Compound, Method, Remark, Effective work function of the metal on the dielectric [eV]
"crystalline Ta3NbC4 in contact with HfO2, with 4.5 O/nm² at the interface", r²SCAN, a learned potential made the glass; this method failed its lab check, 3.861